Computed values

## Ni₂Pd₂Cu in Cmcm, no. 63
HSE06 results
remark: doubtful: the cell isn't fully relaxed
formation energy: -0.2 eV per atom

## TiNiC2 in P4/nmm
r²SCAN results
density of states within about 0.2 eV of the Fermi level: 0.400 states/eV per atom